Computed values

We ran r2SCAN linear response on L10 CoPt (space group P4/mmm, no. 123) (transition: Curie) and found that its mean-field T<sub>C</sub> from linear-response exchange parameters is 1327 K, its linear-response Curie–Weiss temperature Θ<sub>CW</sub> is 1327 K, its magnon band width W<sub>mag</sub> (linear-response method) is 582 meV and its D<sub>sw</sub> (linear response) is 593 meV Å².